{"compound": "La2Ce2H9", "space_group": "I4/mmm, tetragonal", "method": "r2SCAN", "site moments (Ce) [μB]": 0.96}
{"compound": "Y3Ni2Au", "space_group": "P4/mmm", "method": "r2SCAN", "states at Fermi level with spin-orbit coupling [per eV per atom]": 0.66}
{"compound": "LaYPd4Sn2", "space_group": "P-6m2, hexagonal", "method": "r2SCAN", "reflectance (450 nm) [%]": 36, "reflectance (550 nm) [%]": 28, "reflectance (633 nm) [%]": 44, "reflectance (650 nm) [%]": 51}
{"compound": "Li2SrCaCl6", "space_group": "R3", "method": "r²SCAN+rVV10 shifted to the HSE06 gap", "refractive index at long wavelengths": 1.69, "electronic permittivity": 2.86, "refractive index at 589 nm": 1.71, "birefringence at long wavelengths": 0.011, "birefringence at 589 nm": 0.012, "Abbe number": 48}
{"compound": "Eu", "space_group": "Cmme", "system": "151Eu Mössbauer spectrum", "method": "r2SCAN", "isomer shift against EuF3 (Eu) [mm/s]": -6.2, "quadrupole coupling (Eu) [mm/s]": 1.60, "field gradient Vzz (Eu) [×10²¹ V/m²]": 1.28, "field gradient's asymmetry (Eu)": 0.16}
{"compound": "GeS", "space_group": "P4/m", "method": "r²SCAN+rVV10", "mean Bader charge (Ge) [e]": 0.84, "mean Bader charge (S) [e]": -0.84}
{"compound": "TlAg2IBr2", "space_group": "P21/m", "method": "r²SCAN+rVV10", "mean Bader basin volume (Tl) [Å³]": 32.7, "mean Bader basin volume (Ag) [Å³]": 20.3, "mean Bader basin volume (I) [Å³]": 42.5, "mean Bader basin volume (Br) [Å³]": 33.0}
{"compound": "Ca8AgAl2", "space_group": "Immm, orthorhombic", "method": "r2SCAN", "field gradient Vzz (Ag) [×10²¹ V/m²]": -10.7, "field gradient's asymmetry (Ag)": 0.80, "field gradient Vzz (Al) [×10²¹ V/m²]": -1.22, "field gradient's asymmetry (Al)": 0.62, "quadrupole coupling size (Al) [MHz]": 4.32, "highest NQR line (Al) [MHz]": 1.22}
{"compound": "Ti3TaTe8", "space_group": "R-3m, rhombohedral", "method": "r²SCAN+rVV10", "reflectance (450 nm) [%]": 32, "reflectance (550 nm) [%]": 32, "reflectance (633 nm) [%]": 27, "reflectance (650 nm) [%]": 28}
{"compound": "FePd2Pt5", "space_group": "I4/mmm", "method": "r2SCAN", "permittivity at 633 nm (ε1)": -19, "permittivity at 633 nm (ε2)": 28}
{"compound": "Mn2Fe3Al4", "space_group": "P-3m1, trigonal", "method": "r2SCAN", "magnetisation [T]": 1.33, "spin polarisation at Fermi level [%]": -31}
{"compound": "CuSO4·3H2O", "space_group": "Cc", "method": "r2SCAN", "elastic constant (C44) [GPa]": 13.6, "elastic constant (C55) [GPa]": 25.1, "elastic constant (C66) [GPa]": 21.4, "elastic constant (C15) [GPa]": -2.4, "elastic constant (C25) [GPa]": -0.1, "elastic constant (C35) [GPa]": -16.3}
{"compound": "Tl2InGaBr6", "space_group": "R-3, rhombohedral", "method": "r²SCAN+rVV10", "energy above hull [meV/atom]": 76, "cohesive energy [eV/atom]": 2.80, "density [g/cm³]": 5.44, "formation energy with spin-orbit coupling [eV/atom]": -0.832}
{"compound": "Fe12SiB5", "space_group": "Immm, orthorhombic", "method": "r2SCAN", "nearest neighbours (B–B) [Å]": 1.82, "nearest neighbours (Fe–B) [Å]": 2.08, "nearest neighbours (Fe–Si) [Å]": 2.39}
{"compound": "HfTi2Ru3", "space_group": "P4/mmm, tetragonal", "method": "r2SCAN", "states at Fermi level with spin-orbit coupling [per eV per atom]": 0.22, "cohesive energy with spin-orbit coupling [eV/atom]": 6.43}
{"compound": "CrTa2O5N", "space_group": "Pmn21, orthorhombic", "method": "r²SCAN+U shifted to the HSE06 gap", "refractive index at 589 nm (along a)": 2.64, "refractive index at 589 nm (along b)": 2.38, "refractive index at 589 nm (along c)": 2.35}
{"compound": "Y3Mg3PtAl2", "space_group": "P-62m", "method": "r2SCAN", "states at Fermi level with spin-orbit coupling [per eV per atom]": 0.63, "cohesive energy with spin-orbit coupling [eV/atom]": 3.87}
{"compound": "BaPd2Au3", "space_group": "P6/mmm", "method": "r2SCAN", "reflectance (450 nm) [%]": 50, "reflectance (550 nm) [%]": 47, "reflectance (633 nm) [%]": 52, "reflectance (650 nm) [%]": 53}
{"compound": "LaNi2GaSn", "space_group": "P4/nmm", "method": "r2SCAN", "states at the Fermi level per eV per atom of its element (La 5d)": 0.96, "states at the Fermi level per eV per atom of its element (La 4f)": 0.093, "states at the Fermi level per eV per atom of its element (Ni 3d)": 0.77, "states at the Fermi level per eV per atom of its element (Ga 4s)": 0.032, "states at the Fermi level per eV per atom of its element (Ga 4p)": 0.65, "states at the Fermi level per eV per atom of its element (Sn 5s)": 0.051}
{"compound": "AgCu7F12", "space_group": "Im-3", "method": "HSE06", "sizes of the largest moments within atomic spheres (Cu) [μB]": 0.60}
{"compound": "Cs3ThU2Te6", "space_group": "C2/m, monoclinic", "method": "r²SCAN+rVV10", "sizes of spin moments (with spin-orbit coupling, Th) [μB]": 0.17, "sizes of spin moments (with spin-orbit coupling, U) [μB]": 2.69, "net spin moment (with spin-orbit coupling) [μB per formula unit]": 6.57}
{"compound": "Ba4SrIn2", "space_group": "R-3m", "method": "r2SCAN", "net moment [μB per atom]": 0.09}
{"compound": "Ca6As2PCl3", "space_group": "C2/m, monoclinic", "method": "HSE06", "calculated least direct gap [eV]": 2.27, "calculated band gap with spin-orbit coupling [eV]": 2.05}
{"compound": "Yb2Co2SiC", "space_group": "Immm, orthorhombic", "method": "r2SCAN", "net moment [μB per atom]": 0.00}